First-principles data

DFT-r2SCAN predicts that an O vacancy with added F near the interface of amorphous Al2O3 on amorphous SiO2 (5.2 Å into the amorphous Al2O3 from interface 1) (remark: one site in one model; includes a wider rearrangement of the stack; not checked against measurements) has a fluorine binding energy (positive when bound, relative to the free atom) for a charge-conserving reaction at q = +1 of 7.83 eV.